Computed values

GaAlO3 (R3c), +1.6% biaxial strain in the (0001) plane by GLLB-SC (remark: doubtful) → hole mass (harmonic mean over directions) 1.059 m_e
cotunnite (plumbous chloride), +4.5% (001) biaxial strain by GGA-PBE → hole mass (harmonic mean over directions) 2.664 m_e
Sn4S2SeTe (Pm) by revTPSS → hole mass (harmonic mean over directions) 0.657 m_e
TaNbO5 (Pm), +3% (001) biaxial strain by GGA-PBE (remark: doubtful) → hole mass (harmonic mean over directions) 2.212 m_e